According to BLYP, C-site N in SnSiC₂ (No. 115) (with 25% nitrogen) has a computed widest gap near the Fermi level of 0.912 eV and a computed gap between filled and empty levels of 0.000 eV.
According to PBEsol, a neutral vacant Al site (site 3 of 3) in Al₆P₅N (No. 157) (36 atoms per supercell) has a computed widest gap near the Fermi level of 0.269 eV and a computed gap between filled and empty levels of 0.000 eV.
According to r2SCAN, Ge₃Si₅ (No. 156) has a computed widest gap near the Fermi level of 0.444 eV and a computed gap between filled and empty levels of 0.444 eV.
At the PBE0@PBE level, O-site N (site 2 of 3) in β-magnesium sulphate (with 6.25% nitrogen) shows a computed widest gap near the Fermi level of 4.345 eV, a computed gap between filled and empty levels of 3.542 eV, a net spin moment of the cell of 1 μB and a largest spin moment on one atom of 0.269 μB.
According to AM05, Hf-site Nb in HfZrGeTiO₈ (No. 82) (1 in every 4 substituted) has a computed widest gap near the Fermi level of 2.980 eV and a computed gap between filled and empty levels of 0.102 eV.
According to PBE, Zr-site Y in TiZrSrBaO₆ (No. 82) (1 in every 4 substituted) (remark: doubtful: the run may have ended in a false, metastable or unconverged electronic or spin state) has a computed widest gap near the Fermi level of 2.572 eV.
According to B3LYP, a neutral O interstitial in TiSc₂SiO₇ (No. 8) (33 atoms per supercell) has a computed widest gap near the Fermi level of 5.635 eV and a computed gap between filled and empty levels of 5.635 eV.
At the PBE+D3(BJ) level, Sn₂TiS₃Se₃ (No. 156) shows a computed widest gap near the Fermi level of 0.209 eV and a computed gap between filled and empty levels of 0.209 eV.
At the HSE06 level, a neutral vacant Sc site (site 3 of 3) in gallium scandium nitride (GaSc₅N₆) (No. 187) (36 atoms per supercell) (remark: doubtful: the moment doesn't fit the electron count, so bands are partly filled on this k-mesh) shows a computed widest gap near the Fermi level of 1.496 eV, a computed gap between filled and empty levels of 0.000 eV, a net spin moment of the cell of 2.5 μB and a largest spin moment on one atom of 0.455 μB.
According to PBEsol, a neutral O vacancy (4-fold site) in Pt3ZnO6 (Cmmm) (30-atom cell) has a computed widest gap near the Fermi level of 0.204 eV and a computed gap between filled and empty levels of 0.000 eV.
At the PBE+D3 level, N-site O (site 6 of 6) in aluminum gallium nitride (Al₅GaN₆) (No. 156) (1 in every 24 substituted) shows a computed widest gap near the Fermi level of 3.045 eV and a computed gap between filled and empty levels of 0.000 eV.
According to HSE06@PBE, a neutral vacant O site in tetragonal germanium oxide (48 atoms per supercell) has a computed widest gap near the Fermi level of 2.539 eV and a computed gap between filled and empty levels of 2.539 eV. When undoped GeO2 (rutile, P42/mnm) is measured, the band gap is 4.68 eV.